Q: What does DFT-r2SCAN give for the (112) surface of W₄ReB₂P [I4/mcm, #140]?
A: The surface formation energy is 2.35 J/m2.

Q: What does DFT-r2SCAN give for BaSc2RuGe [P4/nmm]?
A: The decomposition energy (negative if stable) is -50 meV atom⁻¹ and the density of states at the Fermi level is 0.06 per eV per atom.

Q: What does DFT-r2SCAN give for Sr₂Th₃Si₃C [P6₃/mcm, #193]?
A: The ρ_calc is 6.93 g/cm³, the decomposition energy (negative if stable) is 53 meV atom⁻¹, the cohesive energy of the solid is 5.31 eV per atom and the density of states at the Fermi level is 0.07 per eV per atom.

Q: What does DFT-r2SCAN give for Co₁₈Ge₁₇B [Cm, #8]?
A: The atomic volume is 13.3 Å³ per atom.

Q: What does DFT-r2SCAN give for Sc5AgPb3 [P63/mcm]?
A: The ΔEf is -0.53 eV per atom.

Q: What does r2SCANh give for Y₄Ta₁₂O₃₅Se [P1, #1] (non-spin-polarized)?
A: The ρ_calc is 8.08 g/cm³.

Q: What does r2SCAN+U give for Ni4TiO6 [Fddd]?
A: The shear modulus of elasticity is 90 GPa and the elastic modulus is 230 GPa.

Q: What does r2SCAN+rVV10 give for Ca2TiO4 [I4/mmm]?
A: The atomic volume is 12.3 Å³ per atom.

Task: estimate the DFT-r2SCAN result for the (110) surface of Pd₅Ge₂ (palladium germanide) [C2/c, #15].
Answer: surface formation energy 1.29 J/m2

Task: estimate the DFT-r2SCAN result for HfTa₂C₃ (hafnium tantalum carbide) [P6₃mc, #186].
Answer: shear modulus of elasticity 222 GPa and elastic modulus 537 GPa

Task: estimate the DFT-r2SCAN result for the Ni-Zn-Ga compound NiZnGa [P4/nmm, #129].
Answer: ΔEf -0.19 eV per atom

Task: estimate the DFT-r2SCAN result for the (211) surface of Co-Al compound Co₇Al [Fm3̄m, #225].
Answer: surface formation energy 2.54 J/m2

Q: What does r2SCAN+rVV10 give for Na₆SrCaBi₂O₁₀ [C2, #5]?
A: The atomic volume is 13.2 Å³ per atom.

Q: What does DFT-r2SCAN give for the Zr-Pd-Cu-Au compound Zr₅Pd₅Cu₂Au₈ [P2/c, #13]?
A: The elastic modulus is 131 GPa.

Task: estimate the DFT-r2SCAN result for zirconium dialuminide [Fd3̄m, #227].
Answer: atomic volume 17.6 Å³ per atom

Q: What does DFT-r2SCAN give for HfTi₄N (hafnium titanium nitride) [C2/c, #15]?
A: The calculated band gap Eg is 0.00 eV.

Q: What does DFT-r2SCAN give for the (101) surface of orthorhombic samarium trifluoride?
A: The surface formation energy is 0.70 J/m2.

Q: What does DFT-r2SCAN give for Mg₂S₂Cl₃ [P1̄, #2]?
A: The ρ_calc is 2.03 g/cm³, the decomposition energy (negative if stable) is 78 meV atom⁻¹ and the cohesive energy of the solid is 3.44 eV per atom.

Task: estimate the r2SCAN+rVV10 result for the (010) surface of Zn₃SbTe₂ [Cc, #9].
Answer: surface formation energy 0.40 J/m2

Task: estimate the DFT-r2SCAN result for the (100) surface of Zn₇CrTa₁₆O₄₈ (zinc chromium tantalum oxide) [Cmmm, #65] (remark: may be polar).
Answer: surface formation energy 1.13 J/m2

Q: What does DFT-r2SCAN give for Co2NiSn6 [Immm]?
A: The shear modulus of elasticity is 47 GPa and the elastic modulus is 122 GPa.

Task: estimate the r2SCAN+rVV10 result for Ac3BiS3 [Cc].
Answer: shear modulus of elasticity 27 GPa and elastic modulus 71 GPa

Q: What does DFT-HSE06 give for SrCdHf₂O₆ (strontium cadmium hafnium oxide) [P4₂/nmc, #137]?
A: The calculated direct gap Eg^dir is 4.79 eV.

Q: What does DFT-HSE06 give for scandium carbodiimide [Pm, #6]?
A: The calculated direct gap Eg^dir is 2.01 eV.